Within r²SCAN, HgNaSb (space group P6_3/mmc) is found to have a ΔHf of -0.3 eV per atom.
Within r2SCAN+rVV10, AuPtTlS2 (space group Pnma) is found to have a ΔHf of -0.4 eV per atom.
TiCa2GeO6 (space group P4/m) was studied in HSE06, where its ΔHf equals -2.8 eV per atom.
Nb3Ge2 (space group P4/mbm) was studied in r²SCAN, where its ΔHf equals -0.5 eV per atom.
Li2Si2O5 (space group Aea2) was studied in r²SCAN, where its ΔHf equals -2.8 eV per atom. In the lab, Li2Si2O5 (phase not stated) shows a formation enthalpy of -586.8 kcal/mol (single crystal, 298 K).
Na2O2 (space group Immm) was studied in r2SCAN+rVV10, where its ΔHf equals -1.2 eV per atom. Experimentally, Na2O2 (P-62m) has a formation enthalpy of -510.9 kJ/mol (298 K).
Within r2SCAN+D4, NO2 (space group Cm) is found to have a ΔHf of -0.1 eV per atom.
CrFe2O3F3 (space group P-3) was studied in r2SCAN+U, where its ΔHf equals -2.2 eV per atom.